According to optB88-vdW//r²SCAN+rVV10, the reaction Cl* + MoOCl4 → MoOCl5* (bound by one of its O in the place of that Cl) on Si(100)-2×1:Cl, with a single Cl on every dimer atom (1.18 nm² supercell) (remark: r2SCAN+rVV10 missed its lab check on barriers) has an activation barrier (from the adsorbed state) of 0.95 eV and a transition-state energy (relative to the separated reactants) of 0.37 eV.
At the rev-vdW-DF2//r²SCAN+rVV10 level, the reaction Si-H* + RuCp2 → Si-Ru(C5H5)* + CpH (RuCp2 = bis(cyclopentadienyl)ruthenium) on Si-H/NH-terminated β-Si3N4(0001) (6.0 and 6.0 nm⁻², respectively) (1.50 nm² supercell) (remark: r2SCAN+rVV10 missed its lab check on barriers; a lower path may exist) shows an activation barrier (from the adsorbed state) of 2.49 eV and a transition-state energy (relative to the separated reactants) of 1.94 eV.
At the rev-vdW-DF2//r²SCAN+rVV10 level, the reaction CCTBA → Co2(CO)6* + C6H10* (CCTBA = dicobalt hexacarbonyl tert-butylacetylene) at a full inhibitor layer of butanethiol (bound by BuSH → C4H9S* + ½ H2; 5.6 per nm²), less one molecule per cell, on pristine TiN(100) (1.78 nm² supercell) (remark: not checked against measurements; a surface atom is drawn up, over an unknown barrier; from a constrained structure, not a true saddle; its electronic state is in doubt; the inhibitors move aside, over an unknown barrier; the reference layer relaxed to a lower form) shows an activation barrier (from the adsorbed state) of 6.97 eV.
At the optB88-vdW//r²SCAN+rVV10 level, the reaction Ru(EtCp)* + H2 → RuH* + EtCpH on Cu2O(100) with 5.6 bridging OH per nm² (a model of copper's native oxide), carrying the product of O-H* + Ru(EtCp)(NC4H4) → O-Ru(EtCp)* + pyrrole (1.43 nm² supercell) (remark: not checked against measurements; a spin crossing wasn't calculated; the precursor's own reaction is doubtful) shows an activation barrier (from the adsorbed state) of 1.11 eV, a transition-state energy (relative to the separated reactants) of 0.98 eV and a largest barrier from a minimum on the path itself of 1.01 eV.
According to optB88-vdW//r²SCAN+rVV10, the reaction OMe* + MoOCl4 → Cl* + MoOCl3(OMe) on low-cristobalite SiO2(101) carrying 4.9 surface-bound OCH3 species per nm² (1.63 nm² supercell) (remark: r2SCAN+rVV10 missed its lab check on barriers) has an activation barrier (from the adsorbed state) of 1.33 eV and a transition-state energy (relative to the separated reactants) of 0.56 eV.
At the RPBE//r²SCAN+rVV10 level, the reaction CHO2* + H2 → HCOOH + H* at a full inhibitor layer of HCOOH (bound by HCOOH → CHO2* + ½ H2; 7.2 per nm²) on bare Mo(110) slab (1.54 nm² supercell) (remark: r2SCAN+rVV10 missed its lab check on layers' densities and losses; a lower path may exist; the saddle may be that of another motion) shows an activation barrier (from the adsorbed state) of 1.88 eV and a transition-state energy (relative to the separated reactants) of 1.89 eV.
According to HSE06-D3(BJ)//r²SCAN+rVV10, the reaction Mo(MeCp)(CO)2(NO) → Mo(CO)2(NO)* + MeCp* (Mo(MeCp)(CO)2(NO) = dicarbonyl(methylcyclopentadienyl)(nitrosyl)molybdenum) on amorphous WO3 slab with a surface OH density of 4.1 per nm², modeling the native oxide on tungsten (1.46 nm² supercell) (remark: r2SCAN+rVV10 missed its lab check on barriers; from a constrained structure, not a true saddle; one patch of a glass that a learned potential made) has an activation barrier (from the adsorbed state) of 1.27 eV and a transition-state energy (relative to the separated reactants) of 0.51 eV.
According to rev-vdW-DF2//r²SCAN+rVV10, the reaction Mo(CO)2(NO)* + H2 → Mo(CO)(NO)(H2)* + CO (with further changes of bonds, with the co-reactant's H-H bond parted) on hydroxylated monoclinic ZrO2(-111), with 4.5 bridging OH per nm², carrying the product of O-H* + Mo(MeCp)(CO)2(NO) → O-Mo(CO)2(NO)* + MeCpH (1.33 nm² cell) (remark: not checked against measurements; the reference surface relaxed to a lower form) has an activation barrier (from the adsorbed state) of 1.05 eV, a transition-state energy (relative to the separated reactants) of 0.99 eV and a reaction energy (from the separated reactants to the adsorbed products) of 0.93 eV.
According to optB88-vdW//r²SCAN+rVV10, the reaction MoO2(acac)2 → MoO2(acac)* + acac* (MoO2(acac)2 = bis(acetylacetonato)dioxomolybdenum) on bare Pt(111) slab (1.67 nm² supercell) (remark: r2SCAN+rVV10 missed its lab check on barriers; a lower path may exist; a structure isn't fully relaxed; the saddle covers only part of the step) has an activation barrier (from the adsorbed state) of 1.40 eV.
At the HSE06-D3(BJ)//r²SCAN+rVV10 level, the reaction CoCp2 → Co(C5H5)* + C5H5* (CoCp2 = bis(cyclopentadienyl)cobalt) on amorphous HfO2 surface with an OH density of 6.7 nm⁻² (1.19 nm² supercell) (remark: r2SCAN+rVV10 missed its lab check on barriers; a lower path may exist; a spin crossing wasn't calculated; a structure isn't fully relaxed; its electronic state is in doubt; one patch of a glass that a learned potential made; the path was followed in a higher electronic state; the saddle covers only part of the step) shows an activation barrier (from the adsorbed state) of 1.32 eV and a transition-state energy (relative to the separated reactants) of 0.05 eV.
According to optB88-vdW//r²SCAN+rVV10, the reaction Ru(dmpd)2 → Ru(dmpd)* + dmpd* (Ru(dmpd)2 = bis(2,4-dimethylpentadienyl)ruthenium) on bare Cu(111) (1.48 nm² cell) (remark: r2SCAN+rVV10 missed its lab check on barriers; from a constrained structure, not a true saddle) has an activation barrier (from the adsorbed state) of 1.78 eV and a transition-state energy (relative to the separated reactants) of 0.77 eV.
At the optB88-vdW//r²SCAN+rVV10 level, the reaction O-H* + Hf(OtBu)4 → O-Hf(OtBu)3* + tBuOH (Hf(OtBu)4 = tetrakis(tert-butoxo)hafnium) on 4H-SiC(0001) surface with one OH group bonded to each topmost Si (1.80 nm² supercell) (remark: r2SCAN+rVV10 missed its lab check on barriers; on the hexagonally stacked one of this polytype's two terraces) shows an activation barrier (from the adsorbed state) of 0.50 eV and a transition-state energy (relative to the separated reactants) of -0.61 eV.
At the HSE06-D3(BJ)//r²SCAN+rVV10 level, the reaction Ru(EtCp)* + H2 → RuH(EtCp)* + H* (with that H on an atom that held the fragment) on amorphous TiO2 carrying chemisorbed O-Ru(EtCp)* (from Ru(EtCp)(NC4H4) + O-H*, pyrrole eliminated), 4.1 OH per nm² (1.46 nm² supercell) (remark: not checked against measurements; one patch of a glass that a learned potential made) shows an activation barrier (from the adsorbed state) of 1.49 eV and a transition-state energy (relative to the separated reactants) of 1.20 eV.
According to optB88-vdW//r²SCAN+rVV10, the reaction MoF6 → MoF5* + F* on Ru(0001), with a full layer of H in fcc hollows (1.01 nm² cell) (remark: r2SCAN+rVV10 missed its lab check on barriers; a structure isn't fully relaxed; the saddle may be that of another motion) has an activation barrier (from the adsorbed state) of 1.64 eV.
At the r²SCAN+rVV10 level, the reaction C6H15OSi* + H2 → C6H16OSi + H* at a full inhibitor layer of butyl(dimethylamino)dimethylsilane (bound by SiMe2(nBu)(NMe2) + H* → SiC6H15* + C2H7N; 2.7 per nm²) on amorphous Al2O3 surface with an OH density of 7.2 nm⁻² (1.11 nm² supercell) (remark: this method missed its lab check on layers' densities and losses; one patch of a glass that a learned potential made; the slab has a lower form) shows an activation barrier (from the adsorbed state) of 1.88 eV, a transition-state energy (relative to the separated reactants) of 1.79 eV, a reaction energy (from the separated reactants to the adsorbed products) of 1.77 eV, a reaction energy (from the separated reactants to the separated products) of 2.24 eV and a desorption energy of the gaseous product of 0.47 eV.
At the optB88-vdW//r²SCAN+rVV10 level, the reaction O-H* + Zr(NMe2)4 → O-Zr(NMe2)3* + HNMe2 (Zr(NMe2)4 = tetrakis(dimethylamido)zirconium) on amorphous-like RuO2 layer on Ru(0001) with 3.8 surface OH per nm² (modelling Ru's native oxide) (1.57 nm² supercell) (remark: r2SCAN+rVV10 missed its lab check on barriers; includes a change of the surface's moments; includes a rearrangement of the surface; its electronic state is in doubt; one patch of a glass that a learned potential made) shows an activation barrier (from the adsorbed state) of 0.18 eV.